Task: estimate the HSE06 result for a F-for-C substitution in 4H-SiC (ground-state configuration in each charge state) (remark: not checked against measurements).
Answer: formation enthalpy change ΔHf of the defect (q = +1, EF = E_VBM) at -1.5% hydrostatic volumetric strain 95 meV, formation enthalpy change ΔHf of the defect (q = +1, EF = E_VBM) at +1.5% hydrostatic volumetric strain -97 meV, change in defect formation energy at -2% biaxial strain in the (001) plane for charge state +1, with the Fermi level at the VBM 119 meV, change in defect formation energy at +2% biaxial strain in the (001) plane for charge state +1, with the Fermi level at the VBM -111 meV, E_form(ε = -1%) − E_form(ε = 0), uniaxial σ ∥ [100], q = +1, EF = EV, lowest-energy orientation -38 meV and E_form(ε = +1%) − E_form(ε = 0), uniaxial σ ∥ [100], q = +1, EF = EV, lowest-energy orientation -56 meV